the second transition state in the aqueous cleavage of the Si-O bond of Si(NH2)2(OH)-OSiH3 (a cluster model of silicon oxynitride) by F⁻ (3 further explicit waters, etchant at 1 mol/L, associative path; at this point: Si-O breaks) was studied in B3LYP-D4/C-PCM, where its r(Si–O_leaving) equals 2.693 Å and its imaginary-mode frequency νi (magnitude) equals 69 cm⁻¹. Within ωB97M-V//ωB97X-D3(BJ), the reaction IrCl3Br(g) → IrCl3(g) + Br(g) (remark: not checked against measurements; a ground state's spin is unsure) is found to have a BDE(0 K) of 1.52 eV. the reaction InHCl2(g) → InCl2(g) + H(g) was studied in r²SCAN-D4//ωB97X-D3(BJ) (remark: not checked against measurements), where its BDE(0 K) equals 2.73 eV. the gas-phase reaction MoOF4 + NH3 → MoOF3(NH2) + HF was studied in transition-state theory on r²SCAN-D4//PBE0-D3(BJ) (remark: not checked against measurements; the barrier from the reactants' complex may be much higher), where its log10 of the effective first-order rate constant in s⁻¹ for 100 Pa of coreactant at 200 °C equals -5.9, its log10 of the effective first-order rate constant in s⁻¹ for 100 Pa of coreactant at 300 °C equals -4.4 and its log10 of the effective first-order rate constant in s⁻¹ for 100 Pa of coreactant at 400 °C equals -3.3. Within r2SCAN, Pmmn Cu3Al(100) with 16.3 O atoms per nm², deposited at random and annealed (mean of 2 samples, 92 Å² surface cell, with the a axis shorter than b) (remark: not checked against measurements) is found to have a share of surface-reflected electrons that conserve k∥ of 0.34 and an interband reflection probability of electrons of 0.63. the surface reaction CH2CH_ads → C2H2_ads + H_ads on NiAl(110), Al/Ni termination was studied in RPBE//rev-vdW-DF2, where its activation energy from the adsorbed reactant equals 0.65 eV. Within r2SCAN, a self-supporting film (orientation (001), thickness 0.59 nm) of NbAs (niobium arsenide) (space group I4_1md, no. 109) (4-atomic-layer slab with different top and bottom surfaces, ordered adsorption of O at 8.3 atoms nm⁻² on the Nb-terminated top, at 300 K, in-plane transport along the better-conducting <100> direction, site-projected within atomic spheres) is found to have a fraction of the ballistic conductance carried by the adsorbed O atoms of 2.8 %, a relative contribution of atomic layer 1 from the top (niobium) to the ballistic conductance of 59.9 %, a relative contribution of atomic layer 2 from the top (arsenic) to the ballistic conductance of 2.8 %, a relative contribution of atomic layer 3 from the top (niobium) to the ballistic conductance of 26.3 % and a relative contribution of atomic layer 4 from the top (arsenic) to the ballistic conductance of 8.3 %. The reaction Si-H + HF → Si-F + H2 of one molecule with one Si-H bond in amorphous hydrogenated silicon with 10 at.% hydrogen content (simulated as H12Si108) (at one 1.49 Å bond picked for a low transition state, with the attacked Si bonded to H at 1.49, H at 1.49, Si at 2.30 and Si at 2.30 Å, and the leaving H to Si at 1.49 Å, the 1st of 2 such) was studied in r²SCAN+rVV10 (remark: barely checked against measurements; a learned potential made the glass; other bonds change too; some cells of the glass have a lower form; probably about 0.2 eV too low, to judge by coupled cluster on molecules; the highest of 2 saddles), where its ΔE‡ (relative to the separated gas molecule and glass) equals 0.91 eV. A Zn atom (bonded to 4 O at 1.93 to 2.08 Å) in amorphous InGaZnO4 (cooled at 270 K/ps) (defect-free, quenched sample 4) was studied in HSE06 on r²SCAN geometries (remark: such values missed their lab check; a learned potential made the glass), where its ⁶⁷Zn quadrupole coupling constant (C_Q) equals -19.4 MHz. The Mo interstitial in zinc blende GaAs (space group F-43m, no. 216) was studied in HSE06, where its minimum Mo–Ga interatomic distance in charge state +2 equals 2.57 Å, its minimum Mo–Ga interatomic distance in charge state +1 equals 2.53 Å and its minimum Mo–Ga interatomic distance in charge state 0 equals 2.52 Å. the elementary step CH3CH(CH2)CH3* + * → CH3C(CH2)CH3* + H* on RuAl(100) with Al termination was studied in rev-vdW-DF2, where its dTS(C-H), breaking bond equals 2.07 Å, its ν‡ (magnitude of the imaginary frequency, fixed slab) equals 193 cm⁻¹, its total net Bader charge of the adsorbed species in the TS geometry equals -0.89 e and its zero-point energy correction to the forward activation energy equals -0.13 eV. Within ωB97M-V//ωB97X-D3(BJ), the gas-phase dissociative electron attachment e⁻ + InCl3(py) → InCl3⁻ + pyridine (py: pyridine) (remark: not checked against measurements) is found to have a thermodynamic energy threshold E_thr at 0 K of -1.01 eV. Interstitial Mo in Ta3N5 (space group Cmcm) was studied in r2SCAN, where its minimum Mo–N interatomic distance in charge state +6 equals 1.95 Å, its minimum Mo–N interatomic distance in charge state +5 equals 2.12 Å, its minimum Mo–N interatomic distance in charge state +4 equals 2.16 Å, its minimum Mo–N interatomic distance in charge state +2 equals 2.19 Å and its minimum Mo–N interatomic distance in charge state 0 equals 2.13 Å. the gas-phase reaction P(NEt2)3 → P(NEt2)2 + NEt2 was studied in a collision-limit estimate on r²SCAN-D4//PBE0-D3(BJ) (remark: not checked against measurements), where its upper bound on log10(k∞/s⁻¹) at 200 °C equals -5.2, its upper bound on log10(k∞/s⁻¹) at 300 °C equals -0.5 and its upper bound on log10(k∞/s⁻¹) at 400 °C equals 2.7. the binding of F⁻ to [CuF3(H2O)]⁻ in water to give [CuF4]²⁻ and H2O was studied in r²SCAN-D4/SMD//B3LYP-D4 with no outer waters (remark: the same calculation in ωB97M-V/SMD missed its lab check; the method's mean absolute error on like measurements is 8.8 log units), where its log K for binding at 25 °C equals 7.7. Within PBEsol, the band of the Mo-F stretch of F bonded to Mo (mixed with the bend of OH bonded to two Al; the higher in wavenumber of 2 such; one mode per cell) at the reacting site before the step O-H* + O-MoF5* → (O)2MoF4* + HF (earlier: MoF6 binds at O-H and loses F as HF) on hydroxylated α-Al2O3(0001) (15.3 bridging OH/nm²) (1.4 nm² supercell) (remark: such values missed their lab check in r2SCAN+rVV10) is found to have a band position (harmonic approximation) of 663 cm⁻¹.